DFT results

1. MgV2O6 (C2/m, monoclinic): HSEsol calculated least direct gap 4.47 eV, density 3.21 g/cm³, energy above competing phases 9 meV/atom